According to r²SCAN+SOC, tetragonal Ca2Pt3InAl4 (space group P-4m2) has a D(E) averaged from about 0.4 eV below to about 0.4 eV above EF of 0.445 states/eV per atom. According to optB88-vdW, As substituting for Si (site 6 of 8) in Mo2Co2Ni3Si8 (space group R3m) (1 in 24) has a D(E) averaged from about 0.4 eV below to about 0.4 eV above EF of 0.465 states/eV per atom. According to DD-r²SCANH, In substituting for Ga (site 1 of 4) in Ga6P2As3Sb (space group Pmm2) (1 in 12) has a calculated largest energy gap near the Fermi level of 1.047 eV and a calculated energy of the lowest unoccupied state relative to the highest occupied state of 1.047 eV. At the hybrid DFT (HSE06) level, the (010) surface of Si3Ge2Sn (space group Cm) (4.0 Å film, hydrogen-capped) shows a slab thickness between the outermost non-H nuclei of 2.361 angstrom and a closest contact distance among atoms other than hydrogen of 2.342 angstrom. At the SCAN0 level, Zn substituting for Al in NaAlF4 (space group P21/m) (1 in 4) shows a calculated largest energy gap near the Fermi level of 7.598 eV, a net spin magnetisation per cell of 1 Bohr magnetons and a largest on-site spin moment of 0.292 Bohr magnetons. At the PET-OMat-S (machine-learned potential) level, the V_Ga^× defect (site 3 of 3) in monoclinic ordered Ga0.5Al0.5As (space group Pm) (48-atom cell, from the pure elements) shows a formation energy E_f of 3.3 eV. At the hybrid DFT (HSE06) level, the Tl_K^× defect (site 1 of 2) in rhombohedral K2TlAsCl6 (space group R3) (30-atom cell, from the pure elements) (remark: doubtful: it includes the strain energy of another functional's geometry) shows a formation energy E_f of 2.1 eV. At the DFT (r2SCAN) level, trigonal Rb2AgRhCl6 (space group P-3m1) shows a directionally averaged hole effective mass (harmonic mean) of 2.442 m0. According to MACE-MPA-0 (machine-learned potential), the (11-20) facet of hexagonal Ca3InO (space group P63/mmc) (10.2 Å film) has a surface energy per unit area of 0.7 J/m^2. At the DFT (r2SCAN) level, the (010) surface of Hf5Ga (space group Cmmm) (13.1 Å film) shows a surface energy per unit area of 2.1 J/m^2. At the DFT-PBEsol level, monoclinic Sr5SnSe6 (space group C2/m) (remark: doubtful) shows an effective mass of electrons of 0.40 m0. According to DFT-PBEsol, the Fe_Ir defect in rhombohedral SrIr2Zn (space group R-3m) (1 in 16) has a lattice parameter along the a axis of 4.381 angstrom, a cell parameter along the c axis of 16.08 angstrom, a mean dopant–neighbour distance over the 7 closest atoms of 2.551 angstrom and a change in cell volume per atom of -0.508 %.